DFT results

DyCuOSe [P4/nmm, tetragonal] was studied in hybrid DFT (HSE06) (remark: 4f moments left out), where its magnetic moment equals 0.00 Bohr magnetons per atom.